Computed values

Compound; Symmetry; Case; Functional; Result
CaScInO₄; Cmc2₁; -; r²SCAN; me* 0.46 mₑ
BaLaCuO₄; Fmm2; -; mBEEF; mean density of states in a window of roughly ±0.4 eV centred on EF 0.264 states/eV per atom
Nb₄WC₂N₃; P3m1; substitutional oxygen on the carbon site (site 1 of 2), 1 out of 8; r²SCAN; substitutional energy -4.07 eV
ZnAl₃ (010) surface; C2/m; thickness t = 4.2 Å; vdW-DF3-opt1; mean density of states in a window of roughly ±0.2 eV centred on EF 0.434 states/eV per atom